Calculated properties

* hexavanadium tridecaoxide (C2/m, No. 12): r2SCAN V–O nearest-neighbor distance 1.64 Å
* double perovskite strontium yttrium tantalate, oxygen vacancy (VO), 4e site at (0.18, 0.02, 0.27), most favorable growth conditions for the defect: r²SCAN with HSE06 band edges (remark: further charges may be stable) ΔEf(q = +2) with the Fermi energy at the VBM -6.23 eV, ΔEf(q = +1) with the Fermi energy at the VBM -2.72 eV, ΔEf(q = 0) with the Fermi energy at the VBM 1.73 eV
* AsTeSe4 (C2/m): r²SCAN+rVV10 exfoliation energy 22.2 meV Å⁻², exfoliation energy per atom 90 meV per atom, monolayer DOS at EF 0.39 per eV per atom, single-layer work function Φ 5.56 eV, layer thickness d (between outermost atomic centres) 3.33 Å
* Ge2P2S6 (Pc): r²SCAN+rVV10 exfoliation energy 20.3 meV Å⁻², exfoliation energy per atom 62 meV per atom, ionization potential (IP) of the isolated layer 6.25 eV, single-layer electron affinity 3.45 eV
* NiPdTe (100) (Pnma, No. 62), terminated by Te over Ni: r2SCAN workfunction 4.63 eV
* Ba₂CaPd₃O₆ (Fmmm, No. 69), fluorine-for-oxygen substitution (FO), frac. coords [0.19, 0.12, 0.4], Wyckoff 32p: HSE06 (remark: further charges may be stable) (+1/0) thermodynamic transition level above the valence band edge 1.34 eV, (+1/0) thermodynamic transition level below the conduction band edge 1.72 eV, (0/−1) thermodynamic transition level above the valence band edge 1.94 eV, (0/−1) thermodynamic transition level below the conduction band edge 1.12 eV
* Ce₃CI₅ (011) (P1̄, No. 2), terminated by I over I, I, Ce, Ce and CeI: r2SCAN Δz of surface I (positive away from the slab center) 0.04 Å
* LiNbO3-type zinc metatitanate (112̄0), terminated by half a layer of O over half a layer of O and O, from the bulk band edges: r2SCAN E_vac − E_CBM 3.57 eV
* FeAl₃Si₂ (110) (Pbcn, No. 60), terminated by Al over Si: r2SCAN workfunction 4.43 eV
* hafnium disulphide (Fd3̄m, No. 227), iron-for-hafnium substitution (FeHf): HSE06 (remark: further charges may be stable) (+3/+1) thermodynamic transition level above the valence band edge 0.11 eV, (+3/+1) thermodynamic transition level below the conduction band edge 1.32 eV, (+1/−1) thermodynamic transition level above the valence band edge 0.20 eV, (+1/−1) thermodynamic transition level below the conduction band edge 1.23 eV, (−1/−2) thermodynamic transition level above the valence band edge 1.10 eV, (−1/−2) thermodynamic transition level below the conduction band edge 0.33 eV
* AgBiFe₂O₆(O₂) (P1, No. 1), (1̄12) surface, terminated by Bi over O, from the bulk band edges: r2SCAN E_vac − E_CBM 4.82 eV
* monoclinic digallium triselenide (010), terminated by half a layer of Ga₂Se₂ over GaSe, from the bulk band edges: r2SCAN ionization potential (IP) 6.19 eV
* CuAsO3 (R-3), (2-1-19) surface, ending in CuAsO2 (out of Cu2As2O5) over O: r2SCAN average surface stress (fxx + fyy)/2 (positive in tension) 0.2 N/m
* BaAgAs (P63/mmc), Ni on Ag's site: r²SCAN+rVV10 with HSE06 band edges N_unpaired (q = 0) 1, N_unpaired (q = -1) 0.00
* orthorhombic copper zinc silicon sulfide, phosphorus-for-silicon substitution (PSi): r²SCAN with HSE06 band edges N_unpaired (q = +1) 0.00, N_unpaired (q = 0) 1, N_unpaired (q = -1) 0.00
* Mg2CdTe3 (Cc), Te vacancy, site 4a at 0.37 0.09 0.12: r²SCAN+rVV10 with HSE06 band edges (remark: further charges may be stable) (+2/0) thermodynamic transition level above the valence band edge 1.18 eV, (+2/0) thermodynamic transition level below the conduction band edge 1.53 eV, (0/−2) thermodynamic transition level above the valence band edge 2.28 eV, (0/−2) thermodynamic transition level below the conduction band edge 0.43 eV